{"compound": "(CH₃)₃CNH₂* dissociation to (CH₃)₃CNH* + H* on F/Mo(110) with 10.7 F atoms/nm²", "system": "supercell area of 1.12 nm²", "method": "RPBE//rev-vdW-DF2", "remark": "the layer has a lower arrangement that the search missed; the layer rearranges into a higher form than its reference, and a lower one may exist; any barrier to entering the layer is left out", "apparent activation energy relative to the gas-phase reactant [eV]": 0.77}
{"compound": "single Cs atom on freestanding 1H-WSe₂ monolayer with two adjacent Se column vacancies (four Se atoms missing)", "system": "adatom binding site, substrate supercell of 77 atoms", "method": "r2SCAN+rVV10", "highest occupied eigenvalue aligned to the electrostatic vacuum potential on the atom's side [eV]": -4.20, "lowest unoccupied level relative to vacuum on the atom side [eV]": -3.73}